| compound | case | functional | remark | result |
|---|---|---|---|---|
| gaseous [Hf(OH)4]2 | - | PBE0-D3(BJ) | - | dipole moment 0.03 D; HOMO energy -8.33 eV; calculated HOMO-LUMO gap 7.75 eV; zero-point energy 272.0 kJ/mol; standard entropy at 298 K 603 J/(mol K); harmonic wavenumber of the strongest infrared band 257 cm-1 |
| gaseous SbCl2(SMe) | - | PBE0-D3(BJ) | - | dipole moment 1.29 D; HOMO energy -7.47 eV; calculated HOMO-LUMO gap 5.62 eV; zero-point energy 108.9 kJ/mol; standard entropy at 298 K 388 J/(mol K); harmonic wavenumber of the strongest infrared band 347 cm-1 |
| gaseous MoH2F | name: fluorodihydridomolybdenum | ωB97M-V without VV10//ωB97X-D3(BJ) | - | dipole moment 2.12 D |
| gaseous ZnC6H14O, the monomer of Zn4(OtBu)4(Et)4 | from the crystal with space group P-1, 2 formula units per primitive cell, an ordered model of a disordered crystal | rev-vdW-DF2 | - | dipole moment 1.45 D |
| gaseous CuO | - | PBE0-D3(BJ) | - | dipole moment 4.55 D; HOMO energy -6.85 eV; calculated HOMO-LUMO gap 3.91 eV; zero-point energy 3.8 kJ/mol; standard entropy at 298 K 235 J/(mol K) |
| gaseous RhH(C2H4)(acac)(NH2) | acac: acetylacetonate | ωB97X-D3(BJ) | - | dipole moment 2.06 D |
| gaseous PbF4 | - | PBE0-D3(BJ) | - | dipole moment 0.02 D; HOMO energy -12.15 eV; calculated HOMO-LUMO gap 6.68 eV; zero-point energy 18.0 kJ/mol; standard entropy at 298 K 342 J/(mol K); harmonic wavenumber of the strongest infrared band 601 cm-1 |
| gaseous Mo(CO)(PF3) | name: carbonyl(trifluorophosphine)molybdenum | ωB97M-V without VV10//ωB97X-D3(BJ) | a ground state's spin is unsure | dipole moment 6.00 D |
| single gas-phase pair of neutral He and Br atoms | lowest state found, a positive value means Br is the positive end of the dipole | scalar-relativistic r2SCAN | - | dipole moment (0.07 Å apart) 1.36 D; dipole moment (0.1 Å apart) 1.26 D; dipole moment (0.125 Å apart) 1.50 D; dipole moment (0.15 Å apart) 1.90 D; dipole moment (0.2 Å apart) 2.41 D; dipole moment (0.25 Å apart) 2.56 D |
| single gas-phase pair of neutral In and Te atoms | lowest state found, a positive value means Te is the positive end of the dipole | scalar-relativistic r2SCAN | - | dipole moment (0.8 Å apart) -0.27 D; dipole moment (0.9 Å apart) 0.22 D; dipole moment (1 Å apart) 0.61 D; dipole moment (1.1 Å apart) 0.82 D; dipole moment (1.2 Å apart) 0.68 D; dipole moment (1.3 Å apart) 0.42 D |
| single gas-phase pair of neutral Al and Cd atoms | lowest state found, a positive value means Cd is the positive end of the dipole | scalar-relativistic r2SCAN | - | dipole moment (0.5 Å apart) 1.08 D; dipole moment (0.6 Å apart) 2.14 D; dipole moment (0.7 Å apart) 2.39 D; dipole moment (0.8 Å apart) 0.47 D; dipole moment (0.9 Å apart) 0.75 D; dipole moment (1 Å apart) 0.05 D |
| gaseous MgCp2(NHMe2) | - | PBE0-D3(BJ) | - | dipole moment 3.82 D; HOMO energy -5.82 eV; calculated HOMO-LUMO gap 5.42 eV; zero-point energy 687.9 kJ/mol; standard entropy at 298 K 509 J/(mol K); harmonic wavenumber of the strongest infrared band 763 cm-1 |
| single gas-phase pair of neutral Ga and Te atoms | lowest state found, a positive value means Te is the positive end of the dipole | scalar-relativistic r2SCAN | - | dipole moment (1.4 Å apart) 0.38 D; dipole moment (1.5 Å apart) 0.13 D; dipole moment (1.6 Å apart) -0.13 D; dipole moment (1.8 Å apart) -0.68 D; dipole moment (2 Å apart) -1.25 D; dipole moment (2.2 Å apart) -1.84 D |
| gaseous SiI(OMe)3 | name: iodotrimethoxysilane | ωB97M-V without VV10//ωB97X-D3(BJ) | - | dipole moment 0.37 D |
| gaseous GeCl2(NMe3) | name: dichloro(trimethylamine)germanium | ωB97M-V without VV10//ωB97X-D3(BJ) | - | dipole moment 6.09 D |
| gaseous Sb(tBu)3 | - | PBE0-D3(BJ) | - | dipole moment 0.90 D; HOMO energy -5.87 eV; calculated HOMO-LUMO gap 5.63 eV; zero-point energy 956.5 kJ/mol; standard entropy at 298 K 560 J/(mol K); harmonic wavenumber of the strongest infrared band 3012 cm-1 |
| gaseous AlBr3 | - | PBE0-D3(BJ) | - | dipole moment 0.01 D; HOMO energy -8.61 eV; calculated HOMO-LUMO gap 6.89 eV; zero-point energy 9.5 kJ/mol; standard entropy at 298 K 345 J/(mol K) |
| gaseous Pd(PF3)2 | - | PBE0-D3(BJ) | - | dipole moment 1.10 D; HOMO energy -7.28 eV; calculated HOMO-LUMO gap 5.36 eV; zero-point energy 53.0 kJ/mol; standard entropy at 298 K 457 J/(mol K); harmonic wavenumber of the strongest infrared band 859 cm-1 |
| single gas-phase pair of neutral Al and Ag atoms | lowest state found, a positive value means Ag is the positive end of the dipole | scalar-relativistic r2SCAN | - | dipole moment (1.8 Å apart) -0.07 D; dipole moment (2 Å apart) 0.03 D; dipole moment (2.2 Å apart) -0.06 D |
| gaseous Si(NH2)3(NHSi(OCH3)2(CH2CH2CH3)) | - | ωB97X-D3(BJ) | - | dipole moment 0.82 D |
| gaseous RuH(C6H6)Cl | - | ωB97X-D3(BJ) | - | dipole moment 6.32 D |
| gaseous Zn(dmamp)2 | dmamp: 1-dimethylamino-2-methyl-2-propoxo | PBE0-D3(BJ) | - | dipole moment 3.30 D; HOMO energy -6.11 eV; calculated HOMO-LUMO gap 5.77 eV; zero-point energy 1050.3 kJ/mol; standard entropy at 298 K 618 J/(mol K); harmonic wavenumber of the strongest infrared band 2999 cm-1 |
| single gas-phase pair of neutral B and Nb atoms | lowest state found, a positive value means Nb is the positive end of the dipole | scalar-relativistic r2SCAN | - | dipole moment (0.125 Å apart) 0.88 D; dipole moment (0.15 Å apart) 0.80 D; dipole moment (0.2 Å apart) 0.79 D; dipole moment (0.25 Å apart) 0.88 D; dipole moment (0.3 Å apart) 1.12 D; dipole moment (0.35 Å apart) 1.03 D |
| gaseous PMe2Et | - | PBE0-D3(BJ) | - | dipole moment 1.31 D; HOMO energy -6.30 eV; calculated HOMO-LUMO gap 6.14 eV; zero-point energy 370.9 kJ/mol; standard entropy at 298 K 360 J/(mol K); harmonic wavenumber of the strongest infrared band 3121 cm-1 |